Q: What does RPBE give for interstitial N in Ru2Al3 in I4/mmm (remark: not checked against measurements)?
A: The formation energy relative to that of N's most stable site (extreme Ru-rich limit, where a native defect costs no energy) is 0.00 eV, the formation energy relative to that of N's most stable site (extreme Al-rich limit, where a native defect costs no energy) is 0.18 eV and the formation energy relative to that of N's most stable site (chemical potentials midway between their two extremes) is 0.00 eV.

Q: What does rev-vdW-DF2//r²SCAN+rVV10 give for trifluoroacetylacetone (enol) adsorbed on amorphous HfO2 with 6.7 OH per nm² (coverage 0.84 per nm², intact) (remark: not checked against measurements; one small patch, and a learned potential made the glass; at best metastable, as a reacted form is lower in r2SCAN+rVV10)?
A: The adsorption energy (negative if bound) is -1.03 eV.

Q: What does PBEsol (partly with r²SCAN force constants) + T-matrix and Boltzmann transport give for a C_{N} center in aluminium nitride (uncharged, 1 unpaired spin per defect, 1×10^20 defects per cm³, mean over directions) (remark: the same calculation in r2SCAN missed its lab check; leaves out scattering by the defect's spin or reorientation; from a small supercell, whose images affect the defect strongly; rough, as a distortion around the defect is nearly unstable; the force constants are rough; sensitive to a small gap between the defect's levels)?
A: The lattice thermal conductivity at 200 K is 115 W/(m K), the lattice thermal conductivity at 400 K is 82.6 W/(m K) and the lattice thermal conductivity at 600 K is 61.3 W/(m K).

Task: estimate the DFT-r2SCAN result for a Zn atom (bonded to 4 O; 1.66 Å from the defect) at an O vacancy (charge 0; the missing O was bonded to 1 In and 3 Zn; nearest metals Zn at 1.7 Å, Zn at 1.9 Å, In at 2.0 Å, Zn at 2.5 Å and Ga at 3.5 Å) in amorphous-phase InGaZnO₄ (remark: such values missed their lab check; a learned potential made the glass; it may ionize in a larger cell).
Answer: quadrupole coupling C_Q of ⁶⁷Zn -16.9 MHz and field-gradient asymmetry η 0.64

Q: What does RPBE give for SiO2 in P3121 (α-quartz structure, in shear on (0001) along [-12-10], other stresses relaxed) (remark: not checked against measurements; the structure may change to another form before the highest stress; the functionals may not fail in the same way; the indices depend on the axes' setting, which may be turned 180° about c from the usual one; in r2SCAN an instability sets in before the peak)?
A: The engineering shear strain at the peak stress is 26.7 %.

Task: estimate the ωB97X-D3(BJ) result for gaseous CoCl(CO)2 (name: dicarbonylchlorocobalt).
Answer: Hirshfeld charge on the Co atom 0.19 e, Hirshfeld charge on the Cl atom -0.33 e, Hirshfeld charge on each carbonyl ligand 0.07 e, Hirshfeld spin population on the Co atom 1.95, Hirshfeld spin population on the Cl atom 0.09 and Hirshfeld spin population on each carbonyl ligand -0.02

Task: estimate the RPBE//rev-vdW-DF2 result for the reaction Ta((CH3)3CN)(N(CH3)2)(NH)* → Ta((CH3)3CN)(HN(CH3)2)N* on N-terminated ε-TaN(10-11) (remark: this method puts whole depositions too far uphill).
Answer: reaction energy (each species adsorbed separately) 0.66 eV

Q: What does PBEsol (partly with r²SCAN force constants) + T-matrix and Boltzmann transport give for a Mo_{Al} center in alpha-aluminum(III) oxide in #167 (+3 charge state, 1 × 10²⁰ defects per cm³, excluding scattering by free carriers, isotropic average) (remark: the same calculation in r2SCAN missed its lab check on dopants that give free carriers; the defect's scattering is probably a little low; may not be converged in the phonon mesh)?
A: The reduction of the lattice thermal conductivity at 300 K is 33 % and the added thermal resistivity at 300 K is 14 m K/kW.

Task: estimate the r²SCAN on r²SCAN+rVV10 geometries result for one triplet O2 molecule in amorphous SiOCN with 11 at.% H (Si₄₀O₄₀N₁₈C₁₀H₁₄ model) (at one cell's bottleneck, in a ring of 11 Si, 1 C, 3 N and 7 O atoms, centred 2.2 Å from the nearest atom of the undisturbed glass, closest contact O to H 2.36 Å) (remark: not checked against measurements; the glass is a bond-switching model; the search can miss sites where the gas takes an electron or reacts).
Answer: barrier to permeation (highest point of the easiest path through the glass, relative to the free gas) 0.21 eV and barrier to diffusion (highest point of the easiest path through the glass, relative to the lowest site) 0.31 eV

Task: estimate the DFT-r2SCAN result for an O atom (neighbours Ga at 1.82 Å (which has 4 O), Ga at 1.94 Å (5 O), Ga at 1.95 Å (4 O); 4.22 Å from the defect) at an O vacancy holding one H (charge 0; as H on metal; the missing O was bonded to 1 In and 3 Ga; nearest metals Ga at 1.8 Å, Ga at 2.0 Å, Ga at 2.4 Å, In at 2.5 Å and Ga at 3.3 Å) in amorphous In-Ga-Zn-O (In:Ga:Zn = 1:4:1) (remark: not checked against measurements; a learned potential made the glass; this form is never the stable one in HSE06).
Answer: isotropic ¹⁷O hyperfine coupling -80.0 MHz, principal ¹⁷O hyperfine value (smallest in size) -67.0 MHz, principal ¹⁷O hyperfine value (middle in size) -68.0 MHz and principal ¹⁷O hyperfine value (largest in size) -104 MHz

Task: estimate the DFT-r2SCAN result for a Ge_{Al} center in scandium trialuminide in #221 (chemical-potential range limited by precipitation of the pure elements or by vacancies forming spontaneously, without other compounds as competing phases) (remark: not checked against measurements).
Answer: solution energy (Al-rich, Ge from bulk Ge) 0.33 eV and solution energy (Sc-rich, Ge from bulk Ge) -0.32 eV

Q: What does HISS give for an interstitial O2 molecule in amorphous Ga-Zn oxide (Ga:Zn = 1:2) (at a site beside a void where it rests at charge 0 as a triplet O2 molecule, with O bonded to no metal, and O bonded to no metal) (remark: a learned potential made the glass; not checked against measurements, and a related check on crystals missed; one site in one model)?
A: The effective correlation energy U is -0.10 eV.

Task: estimate the RPBE on r²SCAN+rVV10 geometries result for one Al atom on free-standing monolayer 1H-WS2 with two S vacancies, one in each face and as close as they can be (remark: the same calculation in r2SCAN+rVV10 missed its lab check).
Answer: binding energy (at its deepest site, against the free atom, positive if bound) 1.40 eV, energy relative to the free atom (at the transition state for passing through) 1.98 eV, energy relative to an adatom on the pristine sheet (at its deepest site) -0.90 eV and energy relative to an adatom on the pristine sheet (at the transition state for passing through) 2.49 eV

Q: What does r²SCAN on HSE06 geometries give for W on Ga's site in β-Ga2O3 in C2/m (charge +2, spin 1/2, on the Ga site with 6 O at a mean 2.00 Å, about Cs symmetry, nucleus: Ga with 4 O at 1.81 to 1.93 Å, 3.4 Å from the atom with the most spin) (remark: the isotropic part lacks core polarization; in a test radical the isotropic part was over 25% off the all-electron value)?
A: The isotropic ⁶⁹Ga hyperfine coupling a is 7.21 MHz and the axial ⁶⁹Ga hyperfine coupling b (A∥ = a + 2b) is 0.42 MHz.

Task: estimate the ωB97M-V/SMD//B3LYP-D4 result for Ge–Si bond oxidation in GeHF₂-SiH₃ (SiGe model cluster) by aqueous HO₂⁻ (extra explicit H2O: 3, etchant: 1 mol/L, reaction type: multistep oxidation) (remark: this method missed its lab check; ωB97M-V's barriers for Ge and SiGe are far above those from measured etch rates).
Answer: Gibbs energy barrier at 25 °C (largest rise from the reactants or any minimum reached first, even off the path) 59.6 kJ/mol, log10 of the Eyring rate per bond in s⁻¹ (25 °C, 1 mol/L of etchant) 2.3 and log10 of the second-order Eyring rate constant per bond in L mol⁻¹ s⁻¹ (25 °C, dilute limit) 9.2

Q: What does r²SCAN-D4//PBE0-D3(BJ) give for the gas-phase reaction Ge(vinyl)Cl3 → GeHCl3 + C2H2 (remark: not checked against measurements)?
A: The activation enthalpy at 298 K (one step) is 388.1 kJ/mol.